Ti3AlN2 MAX phase by DFT (r2SCAN) → spectral width of the hyperbolic region 0.00 eV, chroma in the L*a*b* color space 1, color coordinate L* 80, a* (+ red, − green) 1, CIE b* 0.0, smallest principal value of ħω_p 2.45 eV
orthorhombic Al3GaLiP3S2 [Cmc21, orthorhombic] by r²SCANh, of the electrons alone, at long wavelengths → optical anisotropy Δn 0.185, refr. index 2.421